Calculated properties

formula	system	theory	remark	dissociation energy at 0 K [eV]
gas-phase dissociation TaMeCl3⁻ → TaCl3⁻ + CH3	-	ωB97M-V//ωB97X-D3(BJ)	not checked against measurements; a ground state's spin is unsure	2.99
unimolecular decomposition BHCl2⁻ → H⁻ + BCl2 in vacuum	-	ωB97M-V//ωB97X-D3(BJ)	not checked against measurements	3.90
gas-phase dissociation Ni(EtCp)(OH)⁻ → Ni(EtCp) + OH⁻	-	ωB97M-V//ωB97X-D3(BJ)	not checked against measurements; the double hybrid and the other functionals disagree	3.37
gas-phase fragmentation pathway [YF]⁻ → [F]⁻ + Y	-	ωB97M-V//ωB97X-D3(BJ)	not checked against measurements; an atom's spin-orbit lowering may be too small; more diffuse functions might bind the anion more	3.66
the gas-phase dissociation GaMe(OMe)2⁻ → GaMe(OMe) + OCH3⁻	-	ωB97M-V//ωB97X-D3(BJ)	not checked against measurements	2.62
reaction CoH(CO)3⁺(g) → Co(CO)3(g) + H⁺(g)	-	ωB97M-V//ωB97X-D3(BJ)	not checked against measurements; unsure, as CCSD(T) disagrees; the double hybrid and the other functionals disagree	8.49
the gas-phase dissociation Rh(CO)(N2)⁻ → Rh(N2)⁻ + CO	-	ωB97M-V//ωB97X-D3(BJ)	not checked against measurements; unsure, as CCSD(T) disagrees	2.59
gas-phase dissociation SiPhF2⁺ → SiF2⁺ + Ph	-	ωB97M-V//ωB97X-D3(BJ)	not checked against measurements	5.85
Os(OH)2⁻(g) → Os(OH)⁻(g) + OH(g)	-	ωB97M-V//ωB97X-D3(BJ)	not checked against measurements; includes a large, rough spin-orbit shift	4.73
gas-phase reaction NbH3⁺ → NbH2⁺ (rearranged) + H	-	ωB97M-V//ωB97X-D3(BJ)	not checked against measurements	1.79
gas-phase fragmentation of the ZnClI⁻ anion to ZnI⁻ and atomic chlorine	-	ωB97M-V//ωB97X-D3(BJ)	not checked against measurements	3.23
gas-phase dissociation Pd(allyl)(OH)⁺ → Pd(allyl)⁺ + OH	-	ωB97M-V//ωB97X-D3(BJ)	not checked against measurements	1.32
Sn(OH)2⁻(g) → Sn(OH)⁻(g) + OH(g)	-	ωB97M-V//ωB97X-D3(BJ)	not checked against measurements	3.80
gas-phase dissociation MoCpCl(CO)3⁺ → MoCp(CO)3⁺ + Cl	-	ωB97M-V//ωB97X-D3(BJ)	not checked against measurements	2.98
dissociation of gas-phase ReOF4⁺ into ReF4⁺ and O	-	ωB97M-V//ωB97X-D3(BJ)	not checked against measurements	5.21
unimolecular decomposition TiF2(OH)2⁻ → F⁻ + TiF(OH)2 in vacuum	-	ωB97M-V//ωB97X-D3(BJ)	not checked against measurements	3.32
the gas-phase dissociation HfCl(NH2)⁺ → HfCl⁺ + NH2	-	ωB97M-V//ωB97X-D3(BJ)	not checked against measurements; spin-contaminated	4.53
the gas-phase dissociation GaBr3(C2H4)⁺ → GaBr3 + C2H4⁺	-	ωB97M-V//ωB97X-D3(BJ)	not checked against measurements	1.03
gas-phase fragmentation of the PH(OH)⁻ anion to P(OH)⁻ and atomic hydrogen	-	ωB97M-V//ωB97X-D3(BJ)	not checked against measurements	3.26
the gas-phase dissociation (CF3)2CO⁺ → CF3CO + CF3⁺	parent molecule: hexafluoroacetone	ωB97M-V//ωB97X-D3(BJ)	not checked against measurements	1.24
the gas-phase dissociation SiHMeCl⁻ → SiHCl + CH3⁻	-	ωB97M-V//ωB97X-D3(BJ)	not checked against measurements	4.01
gas-phase dissociation aniline⁺ → Ph + NH2⁺	-	ωB97M-V//ωB97X-D3(BJ)	not checked against measurements	8.01
the gas-phase dissociation Se(NMe2)(OH)⁺ → Se(OH)⁺ + NMe2	-	ωB97M-V//ωB97X-D3(BJ)	not checked against measurements	3.58
gas-phase dissociation tBuSH⁻ (in loosely held pieces) → StBu + H⁻	parent molecule: tert-butanethiol	ωB97M-V//ωB97X-D3(BJ)	not checked against measurements; the ion is at best metastable	2.46
gas-phase dissociation Sn(O2CH)⁻ (rearranged) → Sn⁻ + O2CH	-	ωB97M-V//ωB97X-D3(BJ)	not checked against measurements	3.96
gas-phase dissociation Si(vinyl)F⁻ → SiF + C2H3⁻	-	ωB97M-V//ωB97X-D3(BJ)	not checked against measurements	3.65
gas-phase dissociation IrCp(CO)(PH3)⁺ → Ir(CO)(PH3)⁺ + Cp	-	ωB97M-V//ωB97X-D3(BJ)	not checked against measurements	4.87
gas-phase unimolecular decomposition of the MoBr2(CO)3 cation to the MoBr2(CO)2 cation and neutral CO	-	ωB97M-V//ωB97X-D3(BJ)	not checked against measurements; far from the other functionals	1.07
gas-phase dissociation HfEtCl3⁻ → HfEtCl2 + Cl⁻	-	ωB97M-V//ωB97X-D3(BJ)	not checked against measurements	2.64
gas-phase dissociation Ru(EtCp)(dmpd)⁺ → Ru(EtCp)⁺ + dmpd	dmpd: 2,4-dimethylpentadienyl	ωB97M-V//ωB97X-D3(BJ)	not checked against measurements	4.15